| Compound | System | Theory | Remark | Result |
|---|---|---|---|---|
| isolated slab with 6 metal-atom layers built from bulk ferroelectric Pca21 HfO<sub>2</sub> in the (100) orientation | polar axis c, with 1 NH3 taken up on each face per 25 Å² cell | LDA on r2SCAN+rVV10 geometries | not checked against measurements; sensitive to the arrangement of H | absolute vacuum-level difference between the two surfaces 1.15 eV |
| clean Mo(110) | reaction pyrrole → C4H4N* + H* (by C-H scission), 1.12 nm² cell, gas at 10 Pa | transition-state theory on r2SCAN+rVV10 | this method missed its lab check on sticking probabilities | Arrhenius parameter E<sub>a</sub> for the rate constant from the adsorbed state at 250 °C 0.74 eV; log10 of the frequency factor for reaction of the adsorbed molecule in s⁻¹ at 250 °C 13.6; log10 of the first-order rate constant for reaction of the adsorbed species, in s⁻¹, at 250 °C 6.5; log10(k_−1/s⁻¹) for the reverse step at 250 °C 2.9; log10 of the reaction probability per surface collision at 250 °C 0.0 |
| TiF<sub>4</sub> adsorbed on the clean NiSi(010) surface, indexed in the Pnma setting with b shortest | coverage 0.89 per nm², intact | vdW-DF2 | not checked against measurements; partly dissociated, with a bond stretched by over 18%; the thin slab distorts; the surface is metastable, as it has a lower form | energy of adsorption, negative when adsorption is favorable -0.56 eV |
| InGaZnO<sub>4</sub> in a low-density amorphous state at 5.53 g/cm³ | O atom (bonded to 1 In and 2 Ga; 2.66 Å from the defect) at interstitial H (charge -1; as H on metal; nearest metals In at 1.7 Å, Ga at 2.9 Å, In at 2.9 Å, Ga at 3.4 Å and Ga at 3.5 Å) | HSE06 on r2SCAN geometries | such values missed their lab check; a learned potential made the glass; usually not the lowest form at this charge; includes a lasting rearrangement of the glass | oxygen-17 quadrupolar coupling C_Q 3.91 MHz |
| the reaction Rh(cod)(Cp)* + O* → Rh(cyclo[CCHCHCHCH])(cod)* + OH* on Rh(111) precovered with 7.6 O per nm² | 1.57 nm² cell, cod: 1,5-cyclooctadiene | harmonic transition-state theory on RPBE//rev-vdW-DF2 | the layer rearranges into a higher form than its reference, and a lower one may exist; the search may have missed a lower arrangement of the layer; may be too fast, as any rise to the separated fragments isn't counted | log10 of the forward rate constant in s⁻¹ at 200 °C, per site at unit coverages 5.1; log10 of the forward rate constant in s⁻¹ at 300 °C, per site at unit coverages 6.4; log10 of the forward rate constant in s⁻¹ at 400 °C, per site at unit coverages 7.4 |
| bond cleavage in gaseous AsOF<sub>2</sub>⁻ yielding AsOF⁻ and a neutral F atom | - | ωB97M-V//ωB97X-D3(BJ) | not checked against measurements | energy of dissociation at 0 K 5.22 eV |
| amorphous oxide of In and Ga in the atomic ratio 2:1 | O atom (bonded to 2 In and 1 Ga; 2.76 Å from the defect) at an O vacancy (charge 0; the missing O was bonded to 2 In and 1 Ga; nearest metals In at 1.5 Å, In at 1.8 Å, Ga at 1.9 Å, Ga at 3.5 Å and In at 3.6 Å) | HSE06 on r2SCAN geometries | such values missed their lab check; a learned potential made the glass | oxygen-17 quadrupolar coupling C_Q 4.20 MHz |
| clean Ru(0001) | band of the rock of NH2 bonded to N and Ru (mixed with the twist of NH2 bonded to N and Ru; one mode per cell) at the reacting site after the step N2H4 → NHNH2* + H* (N2H4 dissociates at a bond to H), 1.0 nm² cell | PBEsol | such values missed their lab check in r2SCAN+rVV10; the product may have lower forms | harm. freq. 599 1/cm |